Relaxed structures from a DFT study of these cases:
- the reaction Fe* + Cl* + HI(g) → FeI* + HCl(g) at a top Fe atom (originally bonded to 5 Cl) on FeCl2(10-14)
- the reaction FeI* + Cl* → Fe vacancy + FeClI(g) at a top Fe atom (originally bonded to 5 Cl) on FeCl2(10-14)
- the reaction Fe* + 2 Cl* → Fe vacancy + FeCl2(g) at a top Fe atom (originally bonded to 5 Cl) on FeCl2(10-14)
- the reaction Fe* + 2 Cl* + HI(g) → Fe vacancy + FeClI(g) + HCl(g) at a top Fe atom (originally bonded to 5 Cl) on FeCl2(10-14)
- the etch reaction FeCl2(s) + HI(g) → FeClI(g) + HCl(g) of bulk FeCl2 (C2/m)
- a top Fe atom (originally bonded to 5 Cl) carrying 1 I (the surface has 1 Cl fewer) on FeCl2(10-14)

They can include metastable forms and reference structures, such as a clean host or a free molecule. Learned potentials proposed many of the starting structures, and made any amorphous part.

A slab (47 Cl, 24 Fe and 1 I atoms, net moment 96 μB), relaxed in r2SCAN+rVV10 with the first 18 atoms held:
72
Lattice="12.7054 0 0 4.7494 11.7843 0 0 0 27.5" pbc="T T F"
Cl 12.694 0.236 6
Cl 2.897 2.197 6.006
Cl 5.807 4.163 6.002
Cl 8.714 6.128 6.001
Cl 11.624 8.093 6
Cl 14.535 10.052 6.007
Cl 7.803 0.85 6.391
Cl 10.709 2.814 6.392
Cl 13.62 4.779 6.391
Cl 3.822 6.742 6.392
Cl 6.731 8.708 6.392
Cl 9.64 10.672 6.392
Fe 10.369 0.434 6.54
Fe 13.275 2.403 6.539
Fe 3.48 4.364 6.538
Fe 6.388 6.33 6.539
Fe 9.296 8.295 6.538
Fe 12.207 10.258 6.539
Cl 10.175 0.48 8.923
Fe 7.792 0.956 8.862
Cl 5.41 1.408 8.898
Cl 13.082 2.446 8.921
Fe 10.699 2.92 8.863
Cl 8.316 3.372 8.892
Cl 3.284 4.415 8.92
Fe 13.605 4.889 8.862
Cl 11.223 5.335 8.893
Cl 6.189 6.385 8.921
Fe 3.803 6.857 8.866
Cl 14.131 7.308 8.907
Cl 9.098 8.344 8.92
Fe 6.713 8.823 8.866
Cl 4.33 9.276 8.918
Cl 12.012 10.304 8.922
Fe 9.625 10.78 8.864
Cl 7.242 11.234 8.915
Cl 2.904 1.852 11.347
Cl 5.799 3.823 11.331
Cl 8.708 5.787 11.324
Cl 11.617 7.742 11.338
Cl 7.794 1.024 11.363
Fe 5.359 1.43 11.395
Cl 10.693 2.982 11.36
Fe 8.257 3.403 11.386
Cl 13.603 4.947 11.356
Fe 11.167 5.358 11.392
Cl 3.807 6.909 11.365
Fe 14.077 7.327 11.409
Cl 6.716 8.879 11.367
Fe 4.276 9.288 11.417
Cl 14.521 9.713 11.4
Cl 9.633 10.838 11.362
Fe 7.193 11.252 11.421
Cl 4.729 11.685 11.403
Fe 2.981 2.065 13.725
Fe 5.827 4.044 13.707
Fe 8.714 5.996 13.706
Fe 11.626 7.892 13.719
Fe 0.082 0.095 13.782
Fe 14.531 9.822 13.808
Cl 5.295 1.49 13.868
Cl 8.151 3.488 13.866
Cl 11.055 5.398 13.866
Cl 13.973 7.33 13.886
Cl 4.186 9.331 13.876
Cl 7.14 11.303 13.897
Cl 13.474 2.364 14.233
Cl 6.486 6.288 14.22
Cl 3.625 4.299 14.301
Cl 9.398 8.205 14.254
Cl 12.273 10.111 14.26
I 10.381 0.509 14.778

A slab (47 Cl, 24 Fe and 1 I atoms, net moment 96 μB), relaxed in r2SCAN+rVV10 with the first 18 atoms held:
72
Lattice="12.7054 0 0 4.7494 11.7843 0 0 0 27.5" pbc="T T F"
Cl 12.694 0.236 6
Cl 2.897 2.197 6.006
Cl 5.807 4.163 6.002
Cl 8.714 6.128 6.001
Cl 11.624 8.093 6
Cl 14.535 10.052 6.007
Cl 7.803 0.85 6.391
Cl 10.709 2.814 6.392
Cl 13.62 4.779 6.391
Cl 3.822 6.742 6.392
Cl 6.731 8.708 6.392
Cl 9.64 10.672 6.392
Fe 10.369 0.434 6.54
Fe 13.275 2.403 6.539
Fe 3.48 4.364 6.538
Fe 6.388 6.33 6.539
Fe 9.296 8.295 6.538
Fe 12.207 10.258 6.539
Cl 10.176 0.48 8.921
Fe 7.792 0.96 8.86
Cl 5.405 1.41 8.908
Cl 13.086 2.443 8.921
Fe 10.699 2.92 8.861
Cl 8.316 3.373 8.895
Cl 3.287 4.41 8.92
Fe 13.607 4.884 8.86
Cl 11.225 5.335 8.896
Cl 6.191 6.38 8.92
Fe 3.806 6.852 8.864
Cl 14.132 7.301 8.897
Cl 9.103 8.34 8.922
Fe 6.718 8.819 8.865
Cl 4.336 9.269 8.915
Cl 12.008 10.306 8.92
Fe 9.623 10.78 8.873
Cl 7.25 11.226 8.941
Cl 5.805 3.841 11.33
Cl 8.717 5.788 11.344
Cl 11.61 7.743 11.348
Cl 14.512 9.714 11.334
Cl 7.796 1.025 11.358
Fe 5.366 1.444 11.401
Cl 2.901 1.829 11.389
Cl 10.697 2.975 11.353
Fe 8.26 3.403 11.394
Cl 13.61 4.947 11.352
Fe 11.174 5.351 11.394
Cl 3.8 6.907 11.365
Fe 14.069 7.329 11.398
Cl 6.714 8.866 11.372
Fe 4.267 9.28 11.414
Cl 9.647 10.838 11.379
Cl 4.755 11.668 11.383
Fe 7.214 11.23 11.481
Fe 12.63 0.146 13.748
Fe 5.837 4.035 13.71
Fe 8.751 5.941 13.73
Fe 11.654 7.895 13.732
Fe 14.503 9.905 13.718
Fe 2.916 2.12 13.769
Cl 5.312 1.561 13.861
Cl 8.182 3.458 13.868
Cl 11.092 5.372 13.861
Cl 13.974 7.355 13.873
Cl 4.099 9.325 13.883
Cl 13.344 2.403 14.114
Cl 10.401 0.378 14.238
Cl 3.611 4.323 14.299
Cl 6.522 6.259 14.256
Cl 9.448 8.144 14.343
Cl 12.284 10.153 14.264
I 7.213 11.151 14.323

A slab (47 Cl, 24 Fe and 1 I atoms, net moment 96 μB), relaxed in r2SCAN+rVV10 with the first 18 atoms held:
72
Lattice="12.7054 0 0 4.7494 11.7843 0 0 0 27.5" pbc="T T F"
Cl 12.694 0.236 6
Cl 2.897 2.197 6.006
Cl 5.807 4.163 6.002
Cl 8.714 6.128 6.001
Cl 11.624 8.093 6
Cl 14.535 10.052 6.007
Cl 7.803 0.85 6.391
Cl 10.709 2.814 6.392
Cl 13.62 4.779 6.391
Cl 3.822 6.742 6.392
Cl 6.731 8.708 6.392
Cl 9.64 10.672 6.392
Fe 10.369 0.434 6.54
Fe 13.275 2.403 6.539
Fe 3.48 4.364 6.538
Fe 6.388 6.33 6.539
Fe 9.296 8.295 6.538
Fe 12.207 10.258 6.539
Fe 10.676 2.944 8.845
Cl 10.167 0.481 8.911
Fe 7.789 0.949 8.856
Cl 13.076 2.465 8.907
Cl 8.3 3.364 8.924
Cl 3.306 4.379 8.921
Fe 13.632 4.886 8.857
Cl 11.239 5.347 8.933
Cl 6.206 6.346 8.92
Fe 3.826 6.819 8.885
Cl 14.163 7.282 8.946
Cl 9.13 8.307 8.916
Fe 6.741 8.785 8.887
Cl 12.048 10.278 8.923
Fe 9.671 10.733 8.867
Cl 5.411 1.367 8.964
Cl 4.351 9.222 8.958
Cl 7.29 11.191 8.982
Cl 10.649 3.001 11.345
Cl 7.815 1.001 11.37
Cl 5.908 3.862 11.424
Cl 13.63 4.89 11.358
Fe 11.198 5.386 11.443
Cl 8.772 5.855 11.399
Cl 3.833 6.811 11.406
Cl 11.672 7.767 11.392
Cl 6.755 8.806 11.381
Cl 9.696 10.772 11.397
I 12.622 0.106 11.474
Fe 5.435 1.404 11.491
Cl 3.073 1.869 11.503
Fe 8.274 3.445 11.466
Fe 14.086 7.25 11.473
Fe 4.339 9.148 11.472
Cl 14.569 9.617 11.497
Fe 7.325 11.18 11.51
Fe 5.838 3.868 13.815
Fe 8.729 5.804 13.767
Fe 11.681 7.777 13.777
Fe 2.949 1.864 13.911
Cl 8.333 3.414 13.931
Cl 11.203 5.316 13.851
Fe 14.588 9.738 13.905
Cl 5.466 1.468 13.967
Cl 14.051 7.255 13.953
Cl 4.295 9.206 13.981
Cl 7.322 11.224 13.983
Fe 4.785 11.684 14.142
Cl 9.403 7.998 14.314
Cl 3.515 4.068 14.35
Cl 6.436 6.03 14.393
Cl 12.321 10 14.351
Cl 10.509 0.033 14.81
Cl 13.463 1.999 14.819

A slab (47 Cl, 24 Fe and 1 I atoms, net moment 96 μB), relaxed in r2SCAN+rVV10 with the first 18 atoms held:
72
Lattice="12.7054 0 0 4.7494 11.7843 0 0 0 27.5" pbc="T T F"
Cl 12.694 0.236 6
Cl 2.897 2.197 6.006
Cl 5.807 4.163 6.002
Cl 8.714 6.128 6.001
Cl 11.624 8.093 6
Cl 14.535 10.052 6.007
Cl 7.803 0.85 6.391
Cl 10.709 2.814 6.392
Cl 13.62 4.779 6.391
Cl 3.822 6.742 6.392
Cl 6.731 8.708 6.392
Cl 9.64 10.672 6.392
Fe 10.369 0.434 6.54
Fe 13.275 2.403 6.539
Fe 3.48 4.364 6.538
Fe 6.388 6.33 6.539
Fe 9.296 8.295 6.538
Fe 12.207 10.258 6.539
Cl 10.171 0.485 8.922
Fe 7.785 0.96 8.865
Cl 5.401 1.414 8.911
Cl 13.082 2.444 8.922
Fe 10.699 2.923 8.864
Cl 8.318 3.373 8.896
Cl 3.286 4.41 8.921
Fe 13.608 4.883 8.862
Cl 11.225 5.337 8.89
Cl 6.192 6.379 8.919
Fe 3.808 6.853 8.862
Cl 14.131 7.298 8.895
Cl 9.098 8.35 8.92
Fe 6.711 8.822 8.869
Cl 4.334 9.271 8.903
Cl 12.008 10.308 8.921
Fe 9.622 10.787 8.867
Cl 7.24 11.242 8.917
Cl 5.813 3.82 11.343
Cl 8.709 5.788 11.327
Cl 11.618 7.754 11.329
Cl 14.525 9.707 11.339
Cl 7.789 1.022 11.365
Fe 5.348 1.435 11.415
Cl 2.886 1.871 11.403
Cl 10.701 2.989 11.364
Fe 8.265 3.397 11.394
Cl 13.601 4.945 11.359
Fe 11.167 5.368 11.382
Cl 3.807 6.912 11.357
Fe 14.075 7.324 11.394
Cl 6.714 8.873 11.364
Fe 4.279 9.29 11.407
Cl 9.624 10.848 11.367
Fe 7.182 11.255 11.412
Cl 4.723 11.675 11.396
Fe 5.89 4.039 13.721
Fe 8.737 6.025 13.704
Fe 11.63 7.959 13.711
Fe 14.541 9.844 13.72
Fe 12.689 0.013 13.805
Fe 2.998 2.075 13.782
Cl 5.302 1.486 13.895
Cl 8.2 3.467 13.872
Cl 11.059 5.455 13.864
Cl 13.97 7.354 13.865
Cl 4.179 9.296 13.887
Cl 7.09 11.293 13.869
Cl 10.428 0.297 14.226
Cl 3.679 4.34 14.236
Cl 9.401 8.261 14.223
Cl 6.529 6.283 14.269
Cl 12.321 10.16 14.283
I 13.297 2.476 14.782

A molecule (1 Cl, 1 Fe and 1 I atoms, net moment 4 μB), relaxed in r2SCAN+rVV10:
3
pbc="F F F"
Fe -0.056 0.061 0.074
Cl -1.118 1.224 1.487
I 1.174 -1.285 -1.561
